Simulation summary

Q: What does rSCAN give for an isolated sheet of MgGe2I6 in C2/m (layer number N = 1) (remark: doubtful: it includes the strain energy of another functional's geometry)?
A: The formation energy per atom is -0.75 eV atom⁻¹.

Q: What does mBEEF give for TaMoN2 in P-3m1 (remark: doubtful: it includes the strain energy of another functional's geometry)?
A: The formation energy per atom is -0.63 eV atom⁻¹.

Q: What does optB88-vdW give for Ba2GaSn6 in Fm-3m (remark: doubtful: it includes the strain energy of another functional's geometry)?
A: The formation energy per atom is -0.32 eV atom⁻¹.

Task: estimate the r2SCAN+SOC result for AuCu3In in Imma (remark: doubtful: it includes the strain energy of another functional's geometry).
Answer: formation energy per atom -0.05 eV atom⁻¹

Q: What does GGA-PBEsol give for Mg2MnGaN4 in Pmn21?
A: The formation energy per atom is -0.55 eV atom⁻¹.

As measured, KHO (P21/m) has a formation enthalpy of -425.85 kJ/mol (298 K).
Q: What does optB88-vdW give for KHO in P21/c (remark: doubtful: it includes the strain energy of another functional's geometry)?
A: The formation energy per atom is -1.57 eV atom⁻¹.

Task: estimate the r²SCAN result for Hf3MoRu2 in P4/mmm.
Answer: formation energy per atom -0.56 eV atom⁻¹

Q: What does GGA-PBEsol give for PdPt3Ni4Ge2Ti2 in I4mm?
A: The formation energy per atom is -0.43 eV atom⁻¹.

Q: What does PET-MAD-S 1.6 (machine-learned potential) give for In2Cu2Sn in C2/c?
A: The formation energy per atom is 0.04 eV atom⁻¹.

Task: estimate the MACE-MPA-0+D3(BJ) (machine-learned potential) result for an isolated sheet of Hf3Zr2Se10 in C2/m (layer number N = 1).
Answer: formation energy per atom -1.26 eV atom⁻¹

Q: What does PET-OMat-S (machine-learned potential) give for Ti3MoCo2 in Cmmm?
A: The formation energy per atom is -0.31 eV atom⁻¹.

Task: estimate the PET-OMAD-S (machine-learned potential) result for ScTiP in P4/nmm.
Answer: formation energy per atom -1.23 eV atom⁻¹

Q: What does WC give for Cd3Zn2Te5 in Cm?
A: The formation energy per atom is -0.29 eV atom⁻¹.

Task: estimate the r2SCAN+SOC result for Ag4CdGe2S7 in Cc (remark: doubtful: it includes the strain energy of another functional's geometry).
Answer: formation energy per atom -0.40 eV atom⁻¹

Q: What does WC give for Sr4Zn in I4/m (remark: doubtful: it includes the strain energy of another functional's geometry)?
A: The formation energy per atom is 0.05 eV atom⁻¹.

Q: What does r²SCAN give for YPdAuZn5 in C2/m (remark: doubtful: it includes the strain energy of another functional's geometry)?
A: The formation energy per atom is -0.41 eV atom⁻¹.